{"formula": "Ti monomer on bare GaN(10-10)", "xc": "r2SCAN+rVV10", "remark": "this method missed its lab check on metal adatoms; the adatom is metastable, as it's lower once it enters or rearranges the surface", "adsorption energy from the free atom (negative if bound) [eV]": -4.363}
{"formula": "CH₂OH* → CHOH* + H* on Ni/Si-terminated NiSi(111)", "xc": "rev-vdW-DF2", "remark": "the barrier may be too low, as DFT didn't follow the whole path", "C-H distance in the transition state (breaking bond) [Å]": 1.84, "magnitude of the transition state's imaginary frequency (rigid slab) [cm-1]": 633, "net Bader charge on the adsorbate in the transition state [e]": -0.76, "zero-point correction to the forward barrier [eV]": -0.15}
{"formula": "conversion of adsorbed CH₂C(C)O and adsorbed oxygen into adsorbed CHC(C)O and adsorbed OH on Rh(211)", "xc": "rev-vdW-DF2", "C-H distance in the transition state (breaking bond) [Å]": 1.51, "H-O distance in the transition state (forming bond) [Å]": 1.16, "magnitude of the transition state's imaginary frequency (rigid slab) [cm-1]": 1147, "net Bader charge on the adsorbate in the transition state [e]": -1.30, "zero-point correction to the forward barrier [eV]": -0.17}
{"formula": "reaction SiCH3* + H* → CH4* + Si* on Si-terminated tetragonal MoSi2(112) precovered with 14.5 O per nm²", "case": "1.24 nm² surface supercell", "xc": "rev-vdW-DF2", "remark": "this method missed its lab check on clean surfaces' barriers; the surface itself rearranges; the layer rearranges into a higher form than its reference, and a lower one may exist; the layer has a lower arrangement that the search missed; may include a further rebuilding of the surface; the products may have a lower form, or attract", "reverse activation barrier from the separately adsorbed products [eV]": 0.75}
{"formula": "decomposition of adsorbed SiFCH₃ to adsorbed CH₃ and adsorbed SiF on the Mo(110) surface", "xc": "rev-vdW-DF2", "remark": "not checked against measurements", "reaction energy (each species adsorbed separately) [eV]": -0.79}
{"formula": "wurtzite-type AlN with zinc substituted on 16.7% and titanium on 16.7% of the cation sites", "case": "(0001) film, εxx = εyy = +2%, single SQS cell (Al₃₂Zn₈Ti₈N₄₈)", "xc": "r2SCAN+rVV10", "remark": "this method missed its lab check", "optical permittivity perpendicular to c": 5.33, "optical permittivity along c": 5.65}
{"formula": "monoclinic HfO2", "sg": "P21/c", "case": "Na on Hf's site, charge -3, no free-carrier scattering, averaged over directions", "xc": "PBEsol (partly with r2SCAN force constants) + T-matrix and Boltzmann transport", "remark": "the same calculation in r2SCAN missed its lab check on dopants that give free carriers; the defect's scattering is probably a little low; the host's anharmonic force constants fit less well than usual", "threshold defect concentration (lowering the lattice thermal conductivity at 300 K by 10%) [cm⁻³]": 3.6e+19, "threshold defect concentration (lowering the lattice thermal conductivity at 300 K by 50%) [cm⁻³]": 5e+20}
{"formula": "Mg single atom on a free-standing 1H-TaS₂ monolayer with a single O-for-S substitution in the top S layer", "case": "binding site reached from above the sheet", "xc": "rev-vdW-DF2", "remark": "the same calculation in r2SCAN+rVV10 missed its lab check", "height above the sheet's mid-plane [Å]": 2.54}
{"formula": "oxygen vacancy in 2:1:3 amorphous In-Ga-Zn oxide (In:Ga:Zn cation ratio)", "case": "mean over samples", "xc": "DD-PBE0 + transition-state theory with r2SCAN prefactors", "remark": "a learned potential made the glass; not checked against measurements", "log10 of the defect's diffusivity in cm²/s (at 100 °C, Fermi level at the conduction band minimum, with trapping at charge 0)": -20.6, "log10 of the defect's diffusivity in cm²/s (at 200 °C, Fermi level at the conduction band minimum, with trapping at charge 0)": -16.5, "log10 of the defect's diffusivity in cm²/s (at 300 °C, Fermi level at the conduction band minimum, with trapping at charge 0)": -13.8, "log10 of the defect's diffusivity in cm²/s (at 400 °C, Fermi level at the conduction band minimum, with trapping at charge 0)": -11.9}
{"formula": "pair of neutral Ni and Os atoms in vacuum", "case": "lowest-lying state found, unrestricted orbitals", "xc": "scalar-relativistic r2SCAN", "remark": "spin-contaminated, so the true ground state's may differ", "net number of unpaired spins (0.6 Å apart)": 2}
{"formula": "polar orthorhombic Hf₀.₅Zr₀.₅O₂ (space group 29) with cation-site Sc at 6.25% and compensating O vacancies on 1.56% of the O sublattice", "case": "(111) film, εxx = εyy = -3%, single SQS cell (Hf₁₅Zr₁₅Sc₂O₆₃)", "xc": "DFT (LDA)", "remark": "not checked against measurements", "lattice constant a [Å]": 5.117, "lattice constant b [Å]": 4.944, "lattice constant c [Å]": 4.989}
{"formula": "pair of neutral Cl and Kr atoms in vacuum", "case": "lowest-energy state found, with respect to the isolated atoms", "xc": "scalar-relativistic PBE0", "remark": "not checked against measurements", "interaction energy (0.5 Å apart) [eV]": 1200.4, "interaction energy (0.6 Å apart) [eV]": 676.6, "interaction energy (0.7 Å apart) [eV]": 418.5, "interaction energy (0.8 Å apart) [eV]": 275.4, "interaction energy (0.9 Å apart) [eV]": 185.4, "interaction energy (1 Å apart) [eV]": 124.7}
{"formula": "aqueous hydrolysis of the Si-N bond of Si(OH)₃-NH₂ (Si3N4 cluster model) assisted by F⁻", "case": "extra explicit waters: 3, etchant: 1 M, mechanism: associative", "xc": "DLPNO-CCSD(T)/CBS//B3LYP-D4 plus ωB97M-V/SMD solvation", "remark": "this method missed its lab check; a lower path may exist; ωB97M-V's Si-N barriers are far below those from measured etch rates", "Gibbs energy barrier at 25 °C (largest rise from the reactants or any minimum reached first) [kJ/mol]": 61.2, "log10 of the Eyring rate per bond in s⁻¹ (25 °C, 1 mol/L of etchant)": 2.1}
{"formula": "bare Ru(0001) versus AlN(0001), with NH2 on three in four of the top Al atoms and NH3 on the rest", "case": "initial uptake of tricarbonyl(trimethylenemethane)ruthenium after the inhibitor acetylacetone (enol) (100 Pa; a full layer wherever it stays), precursor at 10 Pa", "xc": "transition-state theory on rev-vdW-DF2//r2SCAN+rVV10 (no better than guessing on published processes)", "remark": "this method missed its lab check on sticking probabilities; first steps on ideal surfaces, not a film's selectivity; this approach missed its lab check on selectivity; uptake on AlN may be too low; uptake on Ru(0001) is rough", "log10 of the uptake rate on Ru(0001) over that on AlN (150 °C)": 9.0, "log10 of the uptake rate on Ru(0001) over that on AlN (250 °C)": 7.1, "log10 of the uptake rate on Ru(0001) over that on AlN (350 °C)": 5.8}
{"formula": "wurtzite GaN with B on 25% of the cation sites", "case": "stress-free, one quasi-random Ga36B12N48 cell, single domain", "xc": "r2SCAN+rVV10", "remark": "this method missed its lab check", "piezoelectric constant d33 [pm/V]": 0.4, "piezoelectric constant d31 [pm/V]": -0.7, "piezoelectric constant d15 [pm/V]": -1.5, "piezoelectric constant d33,f of a clamped film (along c) [pm/V]": -0.02}
{"formula": "GaPd₂", "sg": "Pnma, orthorhombic", "case": "after r2SCAN structural relaxation, unit cell with b < a < c", "xc": "HSE06 + Boltzmann transport with a constant mean free path", "remark": "not checked against measurements", "transverse orbital magnetoresistance Δρ/ρ (averaged over three axes, with field times mean free path at 100 T nm) [%]": 1.8, "transverse orbital magnetoresistance Δρ/ρ (averaged over three axes, with field times mean free path at 1000 T nm) [%]": 47, "longitudinal orbital magnetoresistance Δρ/ρ (averaged over three axes, with field times mean free path at 100 T nm) [%]": 0.96, "longitudinal orbital magnetoresistance Δρ/ρ (averaged over three axes, with field times mean free path at 1000 T nm) [%]": 19}